We ran r2SCAN on the (210) surface of A15 Zr3Au [Pm-3n] and found that its specific surface energy is 1.91 J m⁻².
When Ba₄Ga₈Ge₁₅(101) surface [I4̄2m, no. 121] is calculated with r2SCAN (remark: may be polar), the specific surface energy is 0.94 J m⁻².
We ran r2SCAN+rVV10 on the (001) surface of Cs2AgYBr4Cl2 [I4/mmm] and found that its specific surface energy is 0.30 J m⁻².
We ran r2SCAN on the (105) surface of SmRh2Si2 [I4/mmm] and found that its specific surface energy is 1.74 J m⁻².
When Hf₄KN₉Ta₂(001) surface [C2/m, no. 12] is calculated with r2SCAN, the specific surface energy is 0.29 J m⁻².
We ran r2SCAN on HfSi₂Tc(010) surface [Pbam, no. 55] and found that its specific surface energy is 2.15 J m⁻².
When Cd₄Mg₁₁Te₁₆Tl₂(010) surface [Cm, no. 8] is calculated with r2SCAN, the specific surface energy is 0.40 J m⁻².
When CuRbTe(113) surface [P4/nmm, no. 129] is calculated with r2SCAN+rVV10, the specific surface energy is 0.26 J m⁻².